Calculated properties

Calculations on trigonal C2 Si1 Ti1 (P3m1, no. 156) (-1.6% strain applied along the [1-100] axis) with DFT-PBE yield an a-axis length of 3.177 Å, a length of lattice vector c of 10.63 Å, a crystal density of 3.535 g/cc, a nearest-neighbor distance averaged over all atoms of 1.933 Å, a shortest Ti nearest-neighbour distance of 1.984 Å and a longest Ti–X distance (X = first-shell neighbor) of 2.098 Å. Calculations on NiAgCu2 (R3m) (-1% uniaxial strain along [0001]) with DFT-PBE yield an a-axis length of 2.683 Å, a length of lattice vector c of 25.39 Å, a crystal density of 9.243 g/cc, a nearest-neighbor distance averaged over all atoms of 2.551 Å, a shortest Ag nearest-neighbour distance of 2.683 Å and a longest Ag–X distance (X = first-shell neighbor) of 2.753 Å. With r²SCAN+D3(BJ), we obtain for trigonal copper iodide CuI (P3m1, no. 156) (-1% equibiaxial strain in (0001)) an a-axis length of 4.056 Å, a length of lattice vector c of 21.61 Å, a crystal density of 6.162 g/cc, a nearest-neighbor distance averaged over all atoms of 2.582 Å, a shortest I nearest-neighbour distance of 2.581 Å and a longest I–X distance (X = first-shell neighbor) of 2.657 Å. When unstrained CuI (marshite, cubic, F-43m) is measured, the density is 5.68 g/cm³ (specific gravity). With DFT-PBEsol, we obtain for monoclinic intermetallic Ni<sub>3</sub>Al<sub>4</sub> (C2/m, no. 12) (-0.8% strain applied along the [100] axis) an a-axis length of 11.15 Å, a b of 3.847 Å, a length of lattice vector c of 4.794 Å, a crystal density of 4.818 g/cc, a nearest-neighbor distance averaged over all atoms of 2.392 Å and a shortest Ni nearest-neighbour distance of 2.368 Å.